formula, space group, theory, GH [GPa], modulus of elasticity (Hill average) [GPa], elastic tensor component C11 [GPa], elastic tensor component C12 [GPa], elastic tensor component C13 [GPa], elastic tensor component C33 [GPa]
CuGeAsTe, R3m, PET-MAD-S 1.6 (machine-learned potential), 24.32, 64.18, 91.34, 47.70, 36.18, 111.3